Relaxed structures from a DFT study of interstitial O near the interface of SiO2 on GaN(1-100)

They can include metastable forms and reference structures, such as a clean host or a free molecule. Learned potentials proposed many of the starting structures, and made any amorphous part.

A periodic cell (Ga160H8N160O141Si70, charge +1, net moment 1 μB), relaxed in HSE06:
539
Lattice="12.7344 10.3688 0 -12.7344 10.3688 0 -0.7418 0.9081 25.2844" pbc="T T T"
N -1.841 4.693 0.364
N -1.838 15.066 0.423
Ga -1.829 2.715 0.556
N 1.439 4.739 0.594
N 4.582 4.833 0.64
Ga -1.802 7.939 0.622
Ga 1.404 8.056 0.589
N -1.88 9.892 0.646
N 10.853 9.876 0.636
N -11.262 10.023 0.592
N 1.466 10.041 0.604
Ga -1.826 13.098 0.598
N 4.572 15.203 0.627
Ga 1.395 18.402 0.6
Ga 1.418 2.784 0.654
N -5.051 4.599 0.651
Ga -5.012 8.025 0.671
Ga 7.738 8.01 0.695
Ga 1.406 13.164 0.694
N -5.019 14.976 0.704
N 1.398 15.114 0.678
Ga -1.801 18.292 0.652
Ga -8.187 8.053 0.803
Ga 4.554 8.054 0.809
N -8.112 10.008 0.827
N 4.621 10.008 0.833
Ga -8.137 13.244 0.805
Ga 4.593 13.246 0.803
N -5.036 9.99 0.904
N 7.692 9.98 0.897
Ga -5 13.065 0.948
Ga 7.724 13.057 0.906
Ga -0.213 5.427 1.34
Ga -3.432 5.364 1.442
Ga -0.209 0.224 1.471
N -0.215 2.174 1.53
Ga -0.214 10.611 1.492
Ga -3.393 15.723 1.545
Ga -0.251 15.785 1.474
Ga -6.566 5.421 1.644
Ga 2.972 5.475 1.586
N -3.402 7.312 1.583
N -0.178 7.377 1.553
N -0.221 12.556 1.581
Ga 2.97 15.847 1.596
N -3.392 17.671 1.626
N -0.183 17.735 1.588
Ga 6.176 5.423 1.654
N -6.575 7.365 1.683
N 2.915 7.418 1.677
N 6.16 7.366 1.692
Ga -9.748 10.647 1.686
Ga -3.385 10.584 1.718
Ga 9.345 10.569 1.701
Ga 2.989 10.652 1.692
N -3.326 12.525 1.73
N 9.399 12.512 1.682
N -9.754 12.6 1.683
N 2.985 12.6 1.691
N 2.919 17.788 1.678
Ga -6.588 10.635 1.833
Ga 6.15 10.635 1.833
N -6.62 12.573 1.837
N 6.119 12.575 1.831
N -0.158 4.771 3.202
N -3.44 4.76 3.295
Ga -0.213 2.804 3.361
N 2.968 4.816 3.44
Ga -3.409 7.98 3.418
Ga -0.196 8.018 3.384
N -0.2 9.97 3.372
Ga -0.227 13.182 3.422
N -3.381 15.136 3.423
N -0.228 15.147 3.357
N 2.976 15.18 3.439
Ga -0.195 18.364 3.418
N -0.191 20.326 3.356
Ga -3.368 2.806 3.471
Ga 2.967 2.856 3.498
Ga -9.794 8.026 3.502
Ga -6.58 7.998 3.517
Ga 2.946 8.026 3.497
Ga 6.163 8 3.525
Ga 9.347 7.958 3.459
N -3.386 9.927 3.521
N 9.341 9.914 3.507
N -9.769 9.986 3.499
N 2.968 9.981 3.505
Ga -3.354 13.181 3.526
Ga 2.972 13.225 3.506
N -6.58 15.172 3.498
N 6.162 15.176 3.498
N -6.587 9.949 3.608
N 6.152 9.951 3.611
Ga -6.584 13.223 3.608
Ga 6.157 13.224 3.602
Ga -1.778 5.429 3.985
N -1.77 2.121 4.326
Ga 1.337 5.43 4.317
N -1.783 7.338 4.292
Ga 10.966 10.549 4.337
Ga -1.786 15.786 4.348
Ga 1.354 15.792 4.343
N 1.35 2.221 4.379
Ga -4.946 5.43 4.381
Ga 4.551 5.446 4.398
N -8.195 7.393 4.428
N -4.967 7.373 4.422
N 1.337 7.383 4.426
N 4.537 7.393 4.431
N 7.763 7.361 4.425
Ga -1.769 10.549 4.399
Ga -11.383 10.621 4.365
Ga -4.967 10.605 4.445
Ga 1.355 10.627 4.364
Ga 7.776 10.599 4.448
N -1.77 12.518 4.423
N -4.959 12.561 4.447
N 1.361 12.575 4.384
N 7.788 12.566 4.447
Ga -4.96 15.783 4.394
Ga 4.552 15.816 4.4
N -1.775 17.739 4.388
N 1.358 17.745 4.417
Ga -8.195 10.619 4.456
Ga 4.545 10.62 4.457
N -8.199 12.576 4.459
N 4.545 12.574 4.46
N -1.773 4.557 5.676
Ga -1.801 2.68 6.162
Ga 1.354 2.846 6.216
N 1.352 4.831 6.212
N 4.567 4.801 6.24
Ga -1.867 7.789 6.185
Ga 1.467 8.071 6.219
N -1.769 9.83 6.229
N -11.367 9.984 6.211
N 1.378 9.985 6.218
N 10.953 9.976 6.212
Ga -1.79 13.191 6.239
Ga 1.36 13.2 6.223
N -4.964 15.149 6.237
N -1.792 15.149 6.202
N 1.364 15.157 6.198
N 4.561 15.17 6.241
Ga -1.777 18.381 6.231
Ga 1.367 18.391 6.249
N -4.943 4.81 6.252
Ga -8.204 8.028 6.269
Ga 4.571 8.027 6.269
Ga 7.766 8.011 6.257
Ga -5.029 8.054 6.252
N -8.193 9.98 6.277
N -4.986 9.99 6.271
N 4.551 9.976 6.279
N 7.762 9.966 6.274
Ga -8.18 13.214 6.273
Ga -4.958 13.19 6.274
Ga 4.559 13.217 6.273
Ga 7.782 13.216 6.27
N -1.763 5.535 6.603
Ga 2.987 5.438 7.148
N -9.793 12.585 7.148
Ga -0.215 15.799 7.148
Ga 2.948 15.806 7.141
N -0.222 2.212 7.161
N -6.608 7.388 7.175
N 2.966 7.393 7.215
N 6.158 7.38 7.172
N -3.473 7.471 7.23
Ga -9.79 10.621 7.163
Ga -6.589 10.624 7.168
Ga -3.354 10.565 7.153
Ga -0.223 10.572 7.154
Ga 2.961 10.629 7.173
Ga 6.159 10.619 7.163
Ga 9.361 10.597 7.161
N -3.366 12.536 7.181
N -0.216 12.534 7.158
N -6.574 12.578 7.169
N 2.956 12.575 7.151
N 6.175 12.58 7.165
N 9.365 12.569 7.189
Ga -6.556 15.796 7.154
Ga -3.37 15.791 7.155
Ga 6.151 15.807 7.157
N -3.363 17.746 7.159
N -0.201 17.754 7.205
N 2.944 17.76 7.205
Ga -0.202 20.971 7.16
O -0.053 7.462 7.318
Ga -3.539 5.548 7.362
Ga -0.036 5.488 7.351
Ga -0.22 2.832 9.002
N 2.963 4.808 8.983
Ga -6.596 8.027 9.018
Ga 6.155 8.022 9.011
Ga -3.384 8.078 9.047
N -9.778 9.981 8.992
N -6.587 9.977 8.989
N -3.377 10.01 9.014
N -0.197 9.985 9.01
N 2.961 9.981 8.998
N 6.15 9.974 8.984
N 9.358 9.979 8.993
Ga -9.771 13.211 8.977
Ga -6.568 13.219 8.997
Ga -3.387 13.2 9.017
Ga -0.219 13.207 8.979
Ga 2.967 13.219 8.973
Ga 6.17 13.219 8.998
Ga 9.344 13.204 9.039
N -6.558 15.171 8.996
N -3.376 15.153 8.996
N -0.217 15.164 8.99
N 2.956 15.174 8.975
N 6.172 15.176 9.003
Ga -3.357 18.387 8.991
N -0.203 20.344 8.992
N -3.411 4.786 9.104
N -0.175 4.807 9.104
Ga 2.977 8.042 9.076
Ga -0.179 18.39 9.06
Ga 2.954 18.401 9.061
Ga -0.147 8.085 9.204
N 1.374 2.187 9.873
Ga 4.575 5.448 9.889
N -4.981 7.371 9.894
N 7.772 7.365 9.864
Ga -11.352 10.585 9.944
Ga -8.184 10.601 9.914
Ga -5.003 10.646 9.887
Ga -1.788 10.639 9.931
Ga 4.561 10.604 9.915
Ga 7.74 10.628 9.881
Ga 10.949 10.614 9.916
N -8.168 12.564 9.871
N -1.794 12.586 9.947
N 1.376 12.562 9.865
N 4.57 12.565 9.869
Ga -4.956 15.779 9.939
Ga 1.37 15.831 9.912
Ga 4.553 15.82 9.886
N -1.797 2.214 9.953
Ga -5.002 5.417 10.012
Ga -1.806 5.423 10.001
Ga 1.426 5.462 9.992
N -8.188 7.401 9.988
N -1.773 7.382 9.957
N 4.562 7.399 9.988
Ga 1.397 10.609 9.953
N -4.992 12.596 9.954
N 7.741 12.585 9.96
Ga -1.801 15.784 9.953
N -1.778 17.741 9.954
N 1.43 7.41 10.117
N 1.4 17.777 10.082
Ga 1.379 13.254 11.645
Ga 1.384 2.87 11.661
N 4.567 4.81 11.688
Ga 7.778 8.039 11.651
Ga -4.972 8.051 11.675
N -8.2 9.966 11.732
N -5.012 9.993 11.683
N -1.782 9.962 11.737
N 4.535 9.965 11.73
N 7.724 9.984 11.676
N 10.952 9.96 11.727
Ga -8.176 13.22 11.674
Ga 4.554 13.225 11.672
N 1.362 15.213 11.721
N 4.561 15.181 11.688
Ga -1.789 2.855 11.8
N -4.961 4.779 11.848
N -1.822 4.807 11.839
N 1.384 4.835 11.776
Ga -1.777 8.016 11.806
N -11.348 9.939 11.763
N 1.389 9.942 11.77
Ga -5.016 13.213 11.817
Ga -1.789 13.232 11.786
Ga 7.711 13.204 11.831
N -4.942 15.154 11.798
N -1.826 15.177 11.808
Ga -1.773 18.378 11.78
Ga -8.162 8.031 11.857
Ga 4.586 8.032 11.857
Ga 1.412 18.388 12.023
Ga 1.434 8.029 12.071
N -9.775 12.599 12.53
N 2.951 12.604 12.522
N -0.16 2.154 12.627
N -6.491 7.341 12.628
N 6.256 7.337 12.615
Ga -3.409 10.595 12.604
Ga 9.329 10.585 12.596
N -3.392 12.527 12.643
N -0.16 12.526 12.613
N 9.339 12.519 12.648
Ga 3.009 5.409 12.7
N -3.415 7.43 12.662
Ga -9.771 10.618 12.724
Ga -6.601 10.556 12.675
Ga -0.198 10.56 12.706
Ga 2.969 10.629 12.726
Ga 6.138 10.551 12.671
N -6.637 12.517 12.722
N 6.087 12.513 12.727
Ga -6.578 15.75 12.659
Ga 2.982 15.788 12.664
Ga 6.131 15.753 12.691
N -3.41 17.797 12.652
Ga -0.2 20.92 12.7
Ga -3.396 5.447 12.839
Ga -0.205 5.375 12.788
Ga -0.212 15.747 12.757
Ga -3.391 15.817 12.819
N -0.237 7.332 12.923
N -0.24 17.7 12.913
N 3.111 7.374 13.121
N 3.101 17.744 13.111
H -3.366 12.802 13.625
H 9.366 12.785 13.632
O 2.915 4.435 14.19
O -6.638 9.546 14.194
O 6.096 9.538 14.187
O -3.573 9.784 14.195
O 9.166 9.779 14.19
H -9.852 10.277 14.204
H 2.891 10.28 14.204
Si 0.038 13.136 14.248
Si -9.825 13.22 14.179
Si 2.892 13.234 14.168
O -6.75 14.779 14.182
O 2.882 14.818 14.159
O 5.963 14.771 14.205
Si 0.048 2.762 14.263
O -0.167 4.342 14.278
Si -6.365 7.978 14.271
Si 6.379 7.97 14.261
Si -3.518 8.193 14.27
O -0.218 9.62 14.273
Si -6.969 13.209 14.331
Si 5.747 13.2 14.337
O -0.191 14.714 14.253
Si -3.514 18.555 14.259
O -0.229 19.989 14.27
Si -0.583 8.088 14.529
Si -0.584 18.452 14.521
O -3.26 5.044 14.606
O -3.307 15.406 14.594
O 1.518 2.291 14.787
O -8.444 12.701 14.821
O 1.506 12.672 14.782
O 4.265 12.713 14.822
O 5.219 7.08 14.948
Si 3.645 7.489 14.903
O -4.906 7.613 14.898
O 7.834 7.609 14.893
O -2.128 7.77 14.946
Si 3.633 17.859 14.897
O -2.127 18.126 14.938
O -7.525 7.085 14.955
O -1.08 12.29 15.044
O -1.083 1.94 15.065
O -6.04 12.537 15.43
O 6.668 12.505 15.428
O -9.043 8.924 15.688
O 3.7 8.922 15.69
O 2.854 6.456 15.85
O 0.165 7.391 15.765
O 2.847 16.826 15.848
O 0.16 17.766 15.767
Si -3.378 4.716 16.174
Si -3.393 15.08 16.166
O -4.853 14.524 16.55
O 7.901 14.489 16.497
Si -1.362 2.312 16.609
O -2.34 3.563 16.619
Si -1.387 12.655 16.585
O -2.385 13.886 16.565
Si -5.48 13.084 16.84
Si 7.274 13.057 16.814
O 8.26 11.843 17.125
O -4.514 11.859 17.174
O 0.044 2.731 17.267
O -3.157 5.893 17.252
Si -8.839 9.173 17.295
Si 3.898 9.166 17.298
O 0 13.091 17.268
O -3.096 16.235 17.251
Si 0.096 7.589 17.386
O -1.981 11.389 17.383
O 10.785 11.415 17.413
Si 0.095 17.968 17.387
Si 2.785 6.417 17.482
Si 2.783 16.793 17.48
O 0.396 9.163 17.591
O 0.399 19.543 17.588
O -9.941 10.303 17.653
O 2.792 10.293 17.652
O 1.245 6.591 17.936
O 1.243 16.966 17.936
O -9.109 7.718 17.965
O 3.631 7.709 17.968
O -7.453 9.634 18.017
O 5.286 9.631 18.009
O -6.482 13.319 18.064
O 6.299 13.309 18.055
O 3.409 5.096 18.16
O -1.26 7.284 18.18
Si 9.364 11.437 18.187
Si -3.377 11.457 18.2
O 3.422 15.479 18.159
O -1.254 17.669 18.2
Si -11.294 10.001 18.488
Si 1.44 9.991 18.488
Si -2.628 6.552 18.621
Si -2.612 16.91 18.629
Si 0.429 2.516 18.819
O -3.701 10.042 18.822
O 9.039 10.006 18.773
Si 0.43 12.878 18.808
O 1.625 3.488 19.149
O -3.792 7.533 19.149
O -11.914 11.35 19.071
O 0.814 11.34 19.061
O 1.648 13.839 19.081
O -3.803 17.872 19.133
O -3.293 12.623 19.317
O 9.398 12.58 19.331
Si 3.103 14.396 19.329
Si 3.09 4.039 19.355
O -8.604 13.188 19.405
O 4.15 13.181 19.36
Si -7.021 12.936 19.528
Si 5.731 12.929 19.506
Si -7.111 9.854 19.614
Si 5.634 9.854 19.604
O -0.806 2.936 19.747
O 1.845 9.012 19.681
O 1.837 19.392 19.683
Si 8.557 8.899 19.826
O 6.041 11.394 19.842
O -0.764 13.311 19.782
O -2.312 5.599 19.912
Si -4.181 8.918 19.854
O -6.717 11.398 19.859
O -2.298 15.979 19.94
O 6.946 8.992 20.041
O -5.793 9 20.056
Si -2.151 2.385 20.421
Si -2.127 12.771 20.431
O -8.42 9.545 20.536
O 4.318 9.572 20.525
O -6.355 13.804 20.73
O 6.377 13.797 20.715
O 3.124 4.702 20.816
Si -9.822 8.767 20.836
Si 2.922 8.793 20.841
O 3.123 15.028 20.806
O 3.317 7.253 20.939
O 3.287 17.587 20.893
O -1.847 11.289 20.968
O 10.9 11.28 20.964
O -4.585 5.335 21.128
O 5.48 5.835 21.233
O -3.313 9.108 21.225
O 9.43 9.099 21.192
O -4.569 15.699 21.162
O 5.461 16.195 21.214
Si -2.988 5.076 21.294
Si -2.969 15.452 21.326
O -2.665 3.497 21.466
Si 3.884 5.901 21.537
O -2.642 13.872 21.485
Si -6.045 15.164 21.54
Si 6.677 15.163 21.513
Si 3.863 16.249 21.518
O -0.673 9.002 21.775
Si -2.022 9.919 21.797
O -0.675 19.344 21.771
Si -2.017 20.271 21.781
O 2.066 9.184 22.142
O -10.673 9.126 22.15
O -2.406 5.768 22.672
O -2.388 16.128 22.714
Si 0.586 9.309 22.783
Si 0.581 19.638 22.788
O 3.49 5.794 23.117
O -12.416 10.855 23.115
O 0.311 10.89 23.121
O 6.697 15.045 23.136
O 3.465 16.164 23.098
O -6.036 15.051 23.165
O -2.207 10.424 23.316
O 10.522 10.399 23.3
O 8.207 11.021 23.826
O -4.519 11.05 23.833
O -10.094 11.245 23.839
O -4.479 6.612 23.935
O -7.301 11.078 23.891
O 5.418 11.055 23.89
O 2.626 11.263 23.856
O -4.46 16.967 23.96
Si -2.87 6.464 24.062
O -7.122 6.822 24.099
O 5.634 6.818 24.147
O 0.558 8.443 24.142
Si -2.855 16.825 24.107
Si -5.856 5.855 24.212
Si -11.627 11.64 24.249
O 0.545 18.783 24.154
O -2.645 2.574 24.341
O 0.806 2.833 24.346
Si -2.986 11.41 24.287
Si 9.742 11.381 24.273
Si 1.096 11.668 24.264
Si -5.833 16.218 24.255
Si 4.045 6.618 24.376
O -2.297 7.914 24.351
H -5.738 8.744 24.441
O -2.638 12.97 24.373
O 0.791 13.228 24.376
Si 4.026 16.988 24.358
O -2.29 18.28 24.378
O -9.269 8.093 24.529
O 3.475 8.092 24.536
H 7.039 8.722 24.467
Si -5.871 11.546 24.546
Si 6.854 11.522 24.534
Si -8.701 11.667 24.5
Si 4.03 11.665 24.505
O 6.938 13.094 24.634
O -8.664 13.259 24.551
O 4.08 13.257 24.553
O -5.78 13.116 24.668
H 0.783 5.962 24.91
H 0.686 16.356 24.997
